First-principles data

compound, case, method, remark, quadrupole coupling C_Q of ⁷¹Ga [MHz]
a-InGaZnO4 (cooling rate 3 K/ps), "Ga atom (bonded to 4 O; 3.92 Å from the defect) at an O vacancy holding one H (charge +1; as H on metal; the missing O was bonded to 2 Ga and 1 Zn; nearest metals Ga at 1.7 Å, Zn at 1.8 Å, Ga at 2.1 Å, Zn at 3.6 Å and In at 3.6 Å)", HSE06 on r²SCAN geometries, "such values missed their lab check; a learned potential made the glass; includes a lasting rearrangement of the glass; the sign means little, as η is near 1", -25.8